With LDA, we obtain for SrCaIn2Al2Te4Se4 (P2) (remark: doubtful: it includes the strain energy of another functional's geometry) a ΔH_mix relative to SrCaIn₂Al₂Te₈ (P422) and SrCaIn₂Al₂Se₈ (P422) of 19.59 meV per atom.
With PBEsol, we obtain for SrCaIn₂Al₂Te₅Se₃ (P1, No. 1) a ΔH_mix relative to SrCaIn₂Al₂Te₈ (P422) and SrCaIn₂Al₂Se₈ (P422) of 15.01 meV per atom.